Hg3ZnTe4 in I-42m, (100) surface, 9.6 Å film; HSE06; conduction band minimum below the vacuum level: 3.86 eV
rhombohedral NiSnO₃(101̄1) surface in R3̄, 8.6 Å thin film; r2SCAN; conduction band minimum below the vacuum level: 5.31 eV